Computed values

Task: estimate the r²SCAN result for chromium impurity at the CSL Σ3 (112)[1-10] symmetric tilt boundary in face-centred cubic copper (area per solute atom of 0.63 nm²) (remark: not checked against measurements).
Answer: free-surface segregation energy from a substitutional site in bulk Cu (negative if bound) (solute at its most stable site on either fracture surface) -0.14 eV

Task: estimate the r²SCAN result for In segregated to the coincidence interface between Cu(111) and N-terminated wurtzite AlN(000-1) (one impurity atom per 0.72 nm², near-coincidence match of 13:9 surface cells, in-plane rotation 13.9°, misfit accommodated by straining AlN -2.2% and -2.2%) (remark: not checked against measurements; an idealized interface, with no sites tried inside the AlN; the cell's two interfaces act on each other across the thin layer; the fracture surfaces are metastable; the conductor would break within itself first; includes a transfer of charge that parted faces wouldn't have).
Answer: free-surface segregation energy from a substitutional site in bulk Cu (negative if bound) (solute on the AlN fracture surface) -2.82 eV